Simulation summary

Compound	Method	Remark	Work of separation [J/m²]	Work of adhesion (at most twice the metal's surface energy) [J/m²]	Contact angle [degrees]
Rh(001)/MgF<sub>2</sub>(101) stack	r2SCAN+rVV10	this method failed a lab check: a work of adhesion's change between two substrates	0.740	0.745	139